{"compound": "perovskite potassium magnesium fluoride", "space_group": "Pm-3m", "method": "r2SCAN+U, scaled to measurement", "energy of Mn²⁺'s emission from r2SCAN+U [eV]": 2.01}
{"compound": "orthorhombic magnesium hydroxyfluoride", "space_group": "Pnma", "method": "r2SCAN+U, scaled to measurement", "energy of Mn²⁺'s emission from r2SCAN+U [eV]": 1.81}
{"compound": "CaMgZnN2", "space_group": "P3m1", "method": "r2SCAN+U, scaled to measurement", "remark": "relaxed in a mixed state, so perhaps too high", "energy of Mn²⁺'s emission from r2SCAN+U [eV]": 2.04}
{"compound": "Ca2Sb2S5", "space_group": "P21/c", "method": "r2SCAN+U, scaled to measurement", "energy of Mn²⁺'s emission from r2SCAN+U [eV]": 1.81}
{"compound": "Mg2CdZn2S5", "space_group": "I-4m2", "method": "r2SCAN+U, scaled to measurement", "energy of Mn²⁺'s emission from r2SCAN+U [eV]": 2.26}
{"compound": "CaSn2F6", "space_group": "P-1", "method": "r2SCAN+U, scaled to measurement", "energy of Mn²⁺'s emission from r2SCAN+U [eV]": 2.29}
{"compound": "trigonal Mg2ZnO3", "space_group": "P-3m1", "method": "r2SCAN+U, scaled to measurement", "energy of Mn²⁺'s emission from r2SCAN+U [eV]": 1.74}
{"compound": "monoclinic Li2Mg3Cl8", "space_group": "C2/m", "method": "r2SCAN+U, scaled to measurement", "energy of Mn²⁺'s emission from r2SCAN+U [eV]": 1.87}
{"compound": "PdF2-type magnesium fluoride", "method": "r2SCAN+U, scaled to measurement", "energy of Mn²⁺'s emission from r2SCAN+U [eV]": 2.11}
{"compound": "triclinic Ca2SnGeSi2O10", "space_group": "P-1", "method": "r2SCAN+U, scaled to measurement", "energy of Mn²⁺'s emission from r2SCAN+U [eV]": 2.06}
{"compound": "orthorhombic SrZn2O3", "space_group": "Immm", "method": "r2SCAN+U, scaled to measurement", "energy of Mn²⁺'s emission from r2SCAN+U [eV]": 1.65}
{"compound": "monoclinic Mg2ZnS3", "space_group": "Cc", "method": "r2SCAN+U, scaled to measurement", "energy of Mn²⁺'s emission from r2SCAN+U [eV]": 2.28}